Calculations on cubic Mn2BeAl in F-43m with r²SCAN yield a maximum magnetic moment on an individual atom of 3.27 μ_B, a net magnetization of 0.04 T and a spin polarization ratio at the Fermi energy (absolute value) of 16 %.

Calculations on Zr3TaMn3 in P6mm with r²SCAN yield a mass per unit volume of 8.07 g/cc, an energy relative to competing phases of 57 meV per atom, a cohesive energy of 5.01 eV per atom and an electronic DOS g(EF) of 0.92 per eV per atom.

Calculations on cubic NiTi7N8 in Fm-3m (double counting: fixed, bands: pbesol, kelvin: 600) with PBEsol+DMFT at 600 K with a fixed double counting yield a spectral weight on magnetic ions normalised to the total at the poorer edge of the DMFT energy gap, assigned 0 if there is no gap or a broad band sets it of 0.00 %.

With r²SCAN, we obtain for D019 Mn3Ga a bulk modulus B0 of 85 GPa.